DFT results

When adsorbed CH2C(C)CH on Ru(10-15) is calculated with r2SCAN+rVV10//rev-vdW-DF2 (remark: the same calculation in rev-vdW-DF2 missed its lab check), the formation energy (against CH4(g) and H2(g)) is 3.69 eV. We ran rev-vdW-DF2 on atomic N adsorbed on Ir(111) (remark: this method missed its lab check) and found that its formation energy (against NH3(g) and H2(g)) is 0.49 eV.